hydroxylated bixbyite In2O3(111), with 3.4 bridging OH per nm², C atom (in C2F3O2; bonded to 3 F and C) of the adsorbed product of the step OH* + CF3COOH → O2CCF3* + H2O, coverage 0.56 per nm²
functional: r²SCAN+rVV10
remark: the product may have lower forms
shortest bond length C-F: 1.33 Å
longest bond length C-F: 1.37 Å
bond length C-C: 1.55 Å
height above the adsorbate-free surface's top heavy atom: 1.9 Å